DFT-r2SCAN gives tetragonal MoGeSi(110) (No. 123) (9.2 Å thick layer) a mean NN distance of 2.562 Å, a z_max − z_min of the slab's atomic positions of 7.120 Å and a separation of the closest pair of atoms of 2.472 Å.

DFT-PBEsol gives a (0001) slab of Y4Ru2Ag (film thickness ~8 Å, plane indexed on the ordered lattice, Er replacing the outermost Y atoms) a mean NN distance of 2.926 Å, a thickness between the outermost atoms of 6.066 Å and a d_NN between a substituted site and the rest of the film of 3.033 Å.

DFT-PBEsol gives a (010) slab of Fe2Zr3Si4 (film thickness ~8 Å, plane indexed on the ordered lattice, Cu replacing the outermost Fe atoms) a mean NN distance of 2.419 Å, a thickness between the outermost atoms of 6.060 Å and a d_NN between a substituted site and the rest of the film of 2.287 Å.

DFT-r2SCAN gives tetragonal Zr5Ti4Ir4(101) (No. 87) (11.9 Å thick layer) a mean NN distance of 2.579 Å, a z_max − z_min of the slab's atomic positions of 10.74 Å and a separation of the closest pair of atoms of 2.433 Å.